According to GFN1-xTB (tight binding), BP in P63/mmc, No. 194 (under uniaxial strain of +1% in the [1-100] direction, other dimensions fixed) has an energy difference ΔE with respect to the unstrained lattice of 2.009 meV atom⁻¹ and a uniaxial tensile stress (negative in compression) of 4.045 GPa.
According to GGA-PBE, Ru8Nb4TaTi3 in P4mm, No. 99 ((100) biaxial strain, ε∥ = +1%, ε⊥ = 0) (remark: doubtful) has an energy difference ΔE with respect to the unstrained lattice of 4.246 meV atom⁻¹.
At the PET-OMat-S (machine-learned potential) level, InCo6ScN2 in P4/mmm, No. 123 (-1% isotropic strain within the (001) plane) shows an energy difference ΔE with respect to the unstrained lattice of 2.225 meV atom⁻¹ and an avg. in-plane stress (+ = tension) of -3.232 GPa.
According to MACE-MPA-0 (machine-learned potential), Si2CO6 in C2, No. 5 (under uniaxial strain of +2.4% in the [010] direction, other dimensions fixed) has an energy difference ΔE with respect to the unstrained lattice of 3.278 meV atom⁻¹ and a uniaxial tensile stress (negative in compression) of 4.041 GPa.